{"compound": "cotunnite-type europium(II) chloride(0 1 0) surface", "system": "6.6 Å film", "method": "HSE03", "EA [eV]": 2.52}